Al2ZnO4 spinel, arsenic substituting for aluminum (As_Al), 1 of 16 replaced by DFT-PBEsol => substitution energy 6.47 eV
orthorhombic ZnPdYb (space group Pnma), (0 0 1) surface plane, 11.7 Å thick layer by DFT (r2SCAN) => surface energy 1.22 J/m²